Simulation summary

[HSE06 ΔSCF on r²SCAN geometries] amorphous multicomponent oxide with In, Ga and Zn cations in a mole ratio of 1:4:1, nearest metal to an H on metal at an O vacancy holding two H (charge 0) (remark: not checked against measurements; a learned potential made the glass; some sites include a lasting rearrangement of the glass): core-level Ga 2p binding-energy shift (relative to its element's mean in the defect-free film, mean over 11 sites where that is Ga) = -0.16 eV, core-level Ga 2p binding-energy shift (relative to its element's mean in the defect-free film, lowest of 11 sites where that is Ga) = -0.57 eV, core-level Ga 2p binding-energy shift (relative to its element's mean in the defect-free film, highest of 11 sites where that is Ga) = 0.12 eV, scatter (1σ) of the core-level Ga 2p binding-energy shift (over 11 sites where that is Ga) = 0.21 eV
[r²SCAN+rVV10] bare m-ZrO2(-111) surface, C atom (in C4H9S; bonded to 2 H, C and S) of reacted BuSH (split into C4H9S (on Zr) and H (on O)), adsorption density 0.75 nm⁻² (remark: other products may be lower): bond length C-H = 1.09 Å, bond length C-C = 1.52 Å, bond length C-S = 1.83 Å, height above the adsorbate-free surface's top heavy atom = 2.3 Å
[PBE0-D3(BJ)//ωB97X-D3(BJ)] gas-phase ion-pair formation e⁻ + ScPhCl2 → ScCl2⁺ + Ph⁻ + e⁻ (remark: not checked against measurements): thermochemical threshold energy at 0 K = 9.55 eV
[TASK on r²SCAN geometries] GaAlAs2 (space group P-4m2) with 12.5% of the Al atoms replaced by C (1.4×10²¹ cm⁻³), ordered alloy, periodically repeated neutral dopants, lattice constants fixed at the undoped r2SCAN values, no SOC (remark: not checked against measurements): magnetic moment per dopant = 0.75 μB, magnetic moment on C = 0.12 μB, magnetic moment on C's neighbors = 0.16 μB
[HSE06 on r²SCAN geometries] a-Ga2O3, Ga atom (neighbours O at 1.81, 1.85, 1.88 and 1.92 Å; nearest metal Ga at 2.99 Å; 1.99 Å from the defect) at an O vacancy (charge +2; the missing O was bonded to 3 Ga; nearest metals Ga at 2.0 Å, Ga at 2.2 Å, Ga at 2.6 Å, Ga at 3.1 Å and Ga at 3.4 Å) (remark: such values missed their lab check; a learned potential made the glass): quadrupole coupling C_Q of ⁷¹Ga = 17.9 MHz, field-gradient asymmetry η = 0.60
[BEEF-vdW on rev-vdW-DF2 geometries] bare Pd(111) surface, ordered monolayer of the carboxylic acid C11H5F17O2 (R-COOH → RCOO* + ½ H2, R = 1H,1H,2H,2H-perfluorodecyl), molecular coverage 2.54 nm⁻², 1 per periodic cell (remark: not checked against measurements; r2SCAN+rVV10's magnetism here may be an artefact; without spin, though the layer may be magnetic): reaction energy per molecule (from the uncoated surface and the gas, negative if favourable) = -0.64 eV
[HSE06 on r²SCAN geometries] BAs in F-43m, Cd on B's site at the B core of the 30° Shockley partial, Burgers vector 1/6⟨112⟩, line along ⟨110⟩, glide plane (111), core structure: glide set, with its core atoms paired along the line, one defect per 13.5 Å of line (remark: the same calculation in r2SCAN missed its lab check in Si): binding energy to the dislocation (positive if they attract, charge 0) = 1.50 eV
[r²SCAN+rVV10] Ru(0001) with a (2×2) O adlayer at quarter-monolayer coverage in hcp hollows, gain peak (mostly the antisymmetric deformation of CH3 bonded to N; the 2nd highest in wavenumber of 3 such) in the infrared difference spectrum (after less before, reacting groups only, field normal to the surface, 20 cm-1 line width) of the step Hf(NMe2)4 → Hf(NMe2)3* + NMe2*, simulation cell of 1.0 nm² (remark: such values missed their lab check in r2SCAN+rVV10; the product may have lower forms): harmonic wavenumber = 1481 cm-1
[DFT-HSE06] α-quartz GeO2 in P3121, Y on Ge's site, charge +2, spin 3/2, about C1 symmetry, nucleus: Ge with 4 O at 1.74 to 1.79 Å, 1.79 Å from the atom with the most spin (remark: a lower, rearranged state exists; a state with opposed spins is lower; the ground state is unsure; the sign means little, as η is near 1): quadrupole coupling eQVzz/h of ⁷³Ge = 11.2 MHz, field-gradient asymmetry η = 0.90
[DFT-PBEsol] wurtzite GaN co-doped with Li (8.33% of cation sites) and Zr (16.7% of cation sites), no applied stress, one SQS realization with cell contents Ga36Zr8Li4N48, uniformly poled (one domain) (remark: not checked against measurements): piezoelectric constant e33 = 1.77 C/m², piezoelectric constant e31 = -0.42 C/m², piezoelectric constant e15 = -0.30 C/m², piezoelectric constant e31,f of a clamped film = -1.18 C/m²
[PBEsol ΔSCF on r²SCAN geometries] a-SiO2 between two Mo(110) contacts (1.8 extra O/nm²), Mo atom (bonded to 1 C at 1.96 Å, 1 O at 2.22 Å and 6 Mo at 2.58 to 3.31 Å; bonded to the added C; in the electrode's outer plane) at interstitial C (0.3 Å outside the electrode's outer plane) in a stack (remark: atoms' shifts narrowly missed their lab check; one small model of the interface; the stack has a lower, rebuilt form): core-level Mo 3d5/2 binding energy (from the Fermi level, calibrated to one measured line) = 228.12 eV, core-level Mo 3d binding-energy shift (relative to the mean line inside the electrode without the defect) = -0.01 eV, initial-state part of the Mo 3d shift (relative to the mean line inside the electrode without the defect) = 0.06 eV, final-state (screening) part of the Mo 3d shift (relative to the mean line inside the electrode without the defect) = -0.07 eV
[HISS] substitutional C on the O site near the a-SiO2/a-InGaZnO4 interface, model 2, d_int = 3.4 Å (in a-InGaZnO4, from interface #2) (remark: one site in one model; shallow levels aren't counted; includes a wider rearrangement of the stack; its depth differs with its charge): stable charge with the Fermi level at the VBM of amorphous InGaZnO4 = 6 e, stable charge with the Fermi level at the CBM of amorphous InGaZnO4 = -2 e